Calculated properties

We ran PET-OMat-S (machine-learned potential) on a (010)-oriented surface of CoGeNiSi (space group Pmn21, no. 31) (15.8 Å thick film) and found that its surface energy is 1.85 J/m2.

When a (0001)-oriented surface of Ge2Ta (space group P6222, no. 180) (11.2 Å thick film) is calculated with MS2 (remark: doubtful: it includes the strain energy of another functional's geometry), the surface energy is 2.13 J/m2.

When a (100)-oriented surface of AsLiMnO4 (space group I-4, no. 82) (10.0 Å thick film) is calculated with DFT-PBE, the surface energy is 0.51 J/m2.

When a (10-10)-oriented surface of InN (6.2 Å thick film) is calculated with RPBE (remark: doubtful: it includes the strain energy of another functional's geometry), the surface energy is 1.03 J/m2.

When the (010) surface of FeB-type TiSi (space group Pnma) (7.3 Å film) is calculated with DFT-PBE (remark: doubtful: it includes the strain energy of another functional's geometry), the surface energy is 1.93 J/m2.

We ran PET-OMAD-S (machine-learned potential) on a (110)-oriented surface of tetragonal C2La (space group I4/mmm, no. 139) (11.2 Å thick film) and found that its surface energy is 0.34 J/m2.

When a (11-20)-oriented surface of Be3S2Te2Zn (space group R3m, no. 160) (5.8 Å thick film) is calculated with PET-OMat-S+D3(BJ) (machine-learned potential), the surface energy is 0.64 J/m2.

When a (10-10)-oriented surface of hcp Pd (19.2 Å thick film) is calculated with EAM (force field), the surface energy is 1.61 J/m2. When Pd (fcc, Fm-3m) is measured, the mean surface energy is 2.1 J/m².

We ran DFT (LDA) on a (111)-oriented surface of fcc Sn (16.4 Å thick film) (remark: doubtful: it includes the strain energy of another functional's geometry) and found that its surface energy is 0.49 J/m2. Measurements on Sn (I41/amd) find a mean surface energy of 0.673 J/m² (at melting point, in vacuum, zero creep).

When a (110)-oriented surface of AlAs (8.1 Å thick film) is calculated with SevenNet-0+D3(BJ) (machine-learned potential), the surface energy is 0.84 J/m2.

When the (001) surface of OsGa3 (space group P42/mnm) (16.9 Å film) is calculated with DFT (r2SCAN) (remark: doubtful: it includes the strain energy of another functional's geometry), the surface energy is 2.09 J/m2.

When the (111) surface of Sr2FeH6 (space group Fm-3m) (12.9 Å film) is calculated with DFT-PBE (remark: doubtful), the surface energy is 0.48 J/m2.

When a (100)-oriented surface of AlInO3 (space group C2/m, no. 12) (6.3 Å thick film) is calculated with DFT-PBE (remark: doubtful: it includes the strain energy of another functional's geometry), the surface energy is 0.33 J/m2.

We ran optB86b-vdW on a (0001)-oriented surface of Mo2Nb2W (space group R-3m, no. 166) (13.8 Å thick film) (remark: doubtful: it includes the strain energy of another functional's geometry) and found that its surface energy is 3.64 J/m2.

When a (110)-oriented surface of AlAuGa (space group P4mm, no. 99) (8.6 Å thick film) is calculated with DFT-PBEsol, the surface energy is 0.81 J/m2.

We ran DFT-PBEsol on the (110) surface of MoC (space group F-43m) (6.6 Å film) and found that its surface energy is 1.86 J/m2.

We ran DFT-PBEsol on a (11-20)-oriented surface of AgAl3 (space group P-6m2, no. 187) (4.3 Å thick film) and found that its surface energy is 1.08 J/m2.

We ran DFT-PBE on a (001)-oriented surface of MoSi6W2 (space group C222, no. 21) (13.2 Å thick film) (remark: doubtful: it includes the strain energy of another functional's geometry) and found that its surface energy is 1.98 J/m2.

We ran MACE-MPA-0 (machine-learned potential) on a (11-20)-oriented surface of CrNaSe2 (space group R-3m, no. 166) (3.8 Å thick film) and found that its surface energy is 0.39 J/m2.

When a (010)-oriented surface of Cd3MgO4 (space group Amm2, no. 38) (13.0 Å thick film) is calculated with PBE+D3(BJ) (remark: doubtful: it includes the strain energy of another functional's geometry), the surface energy is 1.01 J/m2.

We ran r²SCAN+rVV10 on a (010)-oriented surface of C3Hf2Ti (space group Cmmm, no. 65) (20.3 Å thick film) (remark: doubtful: it includes the strain energy of another functional's geometry) and found that its surface energy is 2.10 J/m2.

When a (010)-oriented surface of AgCu2Ni (space group P21/m, no. 11) (7.9 Å thick film) is calculated with MACE-MPA-0 (machine-learned potential), the surface energy is 1.18 J/m2.

When a (10-10)-oriented surface of CHf3N2 (space group P-3m1, no. 164) (11.0 Å thick film) is calculated with DFT-PBE (remark: doubtful: it includes the strain energy of another functional's geometry), the surface energy is 2.81 J/m2.

When a (10-10)-oriented surface of AlCu2InO4 (space group P-3m1, no. 164) (13.5 Å thick film) is calculated with PBE+U+D3(BJ) (remark: doubtful: it includes the strain energy of another functional's geometry), the surface energy is 0.74 J/m2.